## B at film void site 1 (neighbors Ti ×1, Si ×6) in a-Ti₀.₅₀Si₀.₅₀/Si contact stack sample #17
HSE06 with spin–orbit coupling results
segregation energy E_seg from the bulk: -0.3 eV
electron SBH shift: 0.204 eV

## silicon contacted by amorphous Ti₀.₅₀Si₀.₅₀ (wide sample 6) with As in place of Si at site 6 of plane 4 (4 neighboring Si atoms)
HSE06 with spin–orbit coupling results
segregation energy E_seg from the bulk: -0.56 eV
electron SBH shift: -0.416 eV